Calculated properties

| Formula | Case | Theory | Remark | Result |
|---|---|---|---|---|
| reaction Al(C2H5)(EtCp)* → Al(C2H5)* + (EtCp)* on Al/Co-terminated CoAl(110) | - | rev-vdW-DF2 | this method puts whole depositions too far uphill; the program warned about an electronic state | reaction energy E_rxn, non-interacting separate adsorbates 0.10 eV |
| surface reaction MoOCl3(ads) + Si(ads) → MoOCl2(ads) + SiCl(ads) on Mo(110) | - | rev-vdW-DF2 | this method puts whole depositions too far uphill | reaction energy E_rxn, non-interacting separate adsorbates 0.50 eV |
| clean W(110) surface | reaction Si2Cl6 → SiCl3* + SiCl3*, 1.13 nm² supercell | RPBE//r²SCAN+rVV10 | not checked against measurements | adsorbed-product state energy with respect to the isolated reactants -1.86 eV |
| the reaction CH2CH* → C2H2* + H* on Mo/Si-terminated tetragonal MoSi2(110) | - | RPBE//rev-vdW-DF2 | not checked against measurements | reaction energy E_rxn, non-interacting separate adsorbates -0.26 eV |
| pristine TiN(100) | reaction BuSH → SBu* + H* (by S-H scission, with the H going to the surface's N; BuSH = butanethiol), 1.16 nm² supercell | RPBE//r²SCAN+rVV10 | not checked against measurements | adsorbed-product state energy with respect to the isolated reactants 0.32 eV |
| reaction Ir(EtCp)(cod)* → Ir(cod)* + (EtCp)* on Al/Ir-terminated IrAl(110) | cod: 1,5-cyclooctadiene | optB88-vdW//rev-vdW-DF2 | this method puts whole depositions too far uphill | reaction energy E_rxn, non-interacting separate adsorbates -1.89 eV |
| CH3C(C)CHC(C)CH3(a) → CH3C(C)CHC(C)CH2(a) + H(a) on the Ru(0001) surface with a preadsorbed oxygen density of 3.9 atoms/nm² | surface cell area 1.02 nm² | rev-vdW-DF2 | not checked against measurements | reaction energy E_rxn, non-interacting separate adsorbates 0.51 eV |
| non-crystalline InGaZnO4 | reaction Zn-O + HF → Zn-F + H-O of one molecule with one Zn-O bond, at one 1.99 Å bond picked for a low product, with the attacked Zn bonded to 4 O, and the leaving O to 1 Ga, 1 Zn and 1 In at angles of 100° and 116° to the bond | PBE0-D3(BJ) on r²SCAN+rVV10 geometries | the same calculation in r2SCAN+rVV10 missed its lab check on reaction energies; a learned potential made the glass; other bonds change too; the search is unsure in glasses with a metal; the molecule falls apart with no barrier; includes a lasting rearrangement of the glass | reaction energy relative to the gas-phase molecule and the pristine glass (negative = exothermic) -1.17 eV |